IrO₄Rb₄ in C2/m; DFT-r2SCAN; mean distance d_avg of the 4 nearest atoms from the Ir site 1.927 angstrom
Ge₂IrNiSi₂Zr₄ in Cm; DFT-r2SCAN; mean distance d_avg of the 4 nearest atoms from the Ir site 2.424 angstrom
Hf₂IrSi₂ in C2/m; DFT-r2SCAN; mean distance d_avg of the 4 nearest atoms from the Ir site 2.405 angstrom